First-principles data

We ran r2SCAN+rVV10 on the Cl4 S8 Sn1 Zn8(001) surface (P-42m, tetragonal) and found that its semilocal ionisation potential IP = E_vac − EV is 7.16 eV and its E_vac − E_CBM (semilocal DFT) is 4.78 eV.

We ran r2SCAN+rVV10 on the (0001) surface of LiCdGaO3 (R-3m) and found that its semilocal ionisation potential IP = E_vac − EV is 8.04 eV and its E_vac − E_CBM (semilocal DFT) is 6.00 eV.

When the (001) surface of Li6O2Te (Pbam) is calculated with r2SCAN (remark: from the mean of two faces 1.5 eV apart), the semilocal ionisation potential IP = E_vac − EV is 4.33 eV and the E_vac − E_CBM (semilocal DFT) is 1.78 eV.

When the Cl4 H1 In5 O6(001) surface (P2_1/m, monoclinic) is calculated with r2SCAN+rVV10, the semilocal ionisation potential IP = E_vac − EV is 8.22 eV and the E_vac − E_CBM (semilocal DFT) is 7.09 eV.

When the La1 O4 Pa1(01-12) surface (R-3m, rhombohedral) is calculated with r2SCAN, the semilocal ionisation potential IP = E_vac − EV is 6.41 eV and the E_vac − E_CBM (semilocal DFT) is 2.77 eV.

When the (100) surface of TiOF2·2H2O (P21) is calculated with r2SCAN+rVV10, the semilocal ionisation potential IP = E_vac − EV is 8.46 eV and the E_vac − E_CBM (semilocal DFT) is 4.90 eV.

When the (111) surface of LuBiO4 (P4/nbm) is calculated with r2SCAN+rVV10 (remark: a learned potential puts a cut that couldn't be used 0.12 J/m² lower), the semilocal ionisation potential IP = E_vac − EV is 7.32 eV and the E_vac − E_CBM (semilocal DFT) is 6.11 eV.

When the Al1 F8 Nb1(001) surface (P-1, triclinic) is calculated with r2SCAN+rVV10, the semilocal ionisation potential IP = E_vac − EV is 10.45 eV and the E_vac − E_CBM (semilocal DFT) is 4.65 eV.

When the As4 Cd1 Hg1 O12(011) surface (C2/m, monoclinic) is calculated with r2SCAN+rVV10 (remark: about 0.3 eV less on a face of like energy), the semilocal ionisation potential IP = E_vac − EV is 7.87 eV and the E_vac − E_CBM (semilocal DFT) is 6.00 eV.

When the F2 Mo1 O4 Sn1(100) surface (P-1, triclinic) is calculated with r2SCAN+rVV10, the semilocal ionisation potential IP = E_vac − EV is 9.52 eV and the E_vac − E_CBM (semilocal DFT) is 6.26 eV.

We ran r2SCAN+rVV10 on the Ba3 H2 O6 Si2(01-15) surface (R-3m, rhombohedral) (against: Si) and found that its semilocal ionisation potential IP = E_vac − EV is 5.73 eV and its E_vac − E_CBM (semilocal DFT) is 0.87 eV.

When the (10-10) surface of Sr3Ga3TaSi2O14 (P321) (against: SiC) is calculated with r2SCAN, the semilocal ionisation potential IP = E_vac − EV is 7.23 eV and the E_vac − E_CBM (semilocal DFT) is 2.54 eV.

We ran r2SCAN+rVV10 on the Ag1 Al1 F6(001) surface (C2/m, monoclinic) and found that its semilocal ionisation potential IP = E_vac − EV is 10.07 eV and its E_vac − E_CBM (semilocal DFT) is 8.23 eV.

When the (010) surface of Li2CdSiSe4 (Pmn21) (atoms: as cut, against: water) is calculated with r2SCAN+rVV10, the semilocal ionisation potential IP = E_vac − EV is 5.46 eV and the E_vac − E_CBM (semilocal DFT) is 2.85 eV.

We ran r2SCAN+rVV10 on the Cs3 Cu1 Li2 Te3(001) surface (Cmme, orthorhombic) and found that its semilocal ionisation potential IP = E_vac − EV is 1.78 eV and its E_vac − E_CBM (semilocal DFT) is 0.22 eV.

When the Bi1 Mo1 O7 V1(001) surface (P2_1, monoclinic) is calculated with r2SCAN+rVV10, the semilocal ionisation potential IP = E_vac − EV is 8.61 eV and the E_vac − E_CBM (semilocal DFT) is 7.03 eV.